Computed values

Crystal, Space group, Case, Method, Result
HfTiN2, P4/mmm, -, DFT-PBE, lattice constant a 3.127 Å; lattice constant c 4.404 Å; density 9.809 g/cm³; mean distance to the nearest neighbour 2.202 Å; shortest distance between two atoms 2.202 Å
GeSi7, R3, "In substituting for Ge, 1 in 4", DFT-PBEsol, lattice constant a 9.460 Å; lattice constant c 5.723 Å; mean distance from the doped site to its 4 nearest neighbours 2.597 Å; change in volume per atom 1.069 %
GaAlSb2, R3m, "Sb-site Se (Se_Sb) (next to 3 Al and 1 Ga), on 1 of 14 sublattice sites", DFT-PBE, lattice constant a 4.383 Å; lattice constant c 21.69 Å; mean distance from the doped site to its 4 nearest neighbours 2.650 Å; change in volume per atom -0.118 %
KBiF6, Ia-3, "Rb substituting for K, 1 in 4", DFT-PBE, lattice constant a 10.74 Å; mean distance from the doped site to its 6 nearest neighbours 2.848 Å; change in volume per atom 2.326 %